compound	symmetry	system	method	remark	result
Cu	Fm-3m	B-N pair (interstitial B and interstitial N), 108-site supercell, 2.87 Å apart, sharing 2 host neighbours, B beside 6 Cu, N beside 6 Cu	RPBE on rescaled r²SCAN geometries	not checked against measurements; the lone B has another site of nearly the same energy	Eb (positive if bound) -0.216 eV
one V atom on free-standing pristine monolayer 1H-WSe2	-	-	RPBE on r²SCAN+rVV10 geometries	the same calculation in r2SCAN+rVV10 missed its lab check; a lower state that displaces an atom of the sheet isn't counted	E_sheet + E_free atom − E_sheet+atom at the most stable site 1.06 eV